Simulation summary

reaction Ru(dmbd)(CO)3* → Ru(CO)3* + dmbd* on Ru(0001) precovered with 10.1 H per nm², 1.59 nm² cell, dmbd: 2,3-dimethylbutadiene by rev-vdW-DF2 (remark: this method missed its lab check on clean surfaces' barriers; the search may have missed a lower arrangement of the layer; a lower path may have been missed; only an estimate, as no saddle converged) => transition-state energy relative to the adsorbed reactant 0.95 eV, energy of the activated complex relative to the reactant in the gas phase -2.17 eV
dissociation of adsorbed N2H4 into adsorbed NH2NH and H on F-precovered Mo(110) (7.1 F atoms per nm²), 1.12 nm² cell by r²SCAN+rVV10//rev-vdW-DF2 (remark: the same calculation in rev-vdW-DF2 missed its lab check on clean surfaces' barriers; the layer rearranges into a higher form than its reference, and a lower one may exist) => transition-state energy relative to the adsorbed reactant 0.91 eV, reverse activation barrier from the separately adsorbed products 1.68 eV, ΔEa,app (covered − clean), with gas-phase reference states 0.12 eV